Calculated properties

[DFT-LDA] r-TiO2 (rutile phase), (100) film at +1% biaxial strain, space group Pnnm, the ideal rutile cell's axes (remark: not checked against measurements; functionals disagree on whether it's polar; undoped rutile TiO2 comes out much too soft): ionic polarization calculated from formal charges = 0.0 μC/cm²
[DFT-LDA] (La + Cl)-doped rutile TiO2 (8-f.u. cell, 1 Ti replaced with La, 1 O replaced with Cl), minimum-energy arrangement among those tried, cell and ions relaxed to zero stress, Imm2, a ≤ b along the undistorted rutile axes (remark: not checked against measurements; the cell is polar, so this may be a frozen ferroelectric's response; undoped rutile TiO2 comes out much too soft; includes local shifts around the defects): ionic polarization calculated from formal charges = 17.7 μC/cm²
[DFT-LDA] rutile TiO2 with 1 Mg for Ti and 1 O vacancy in 12 formula units, lowest arrangement found, stress-free, space group Pm, the ideal rutile cell's axes a ≤ b (remark: not checked against measurements; the cell is polar, so this may be a frozen ferroelectric's response; undoped rutile TiO2 comes out much too soft; includes local shifts around the defects): ionic polarization calculated from formal charges = 11.8 μC/cm²
[DFT-LDA] perovskite SrTiO3 with 1 La and 1 Li both substituting for Sr per 8 formula units, lowest arrangement found, stress-free, space group Amm2, pseudocubic axes a ≤ b ≤ c (remark: not checked against measurements; the cell is polar, so this may be a frozen ferroelectric's response; omits the quantum motion that keeps real SrTiO3 non-polar; includes local shifts around the defects): ionic polarization calculated from formal charges = 21.0 μC/cm²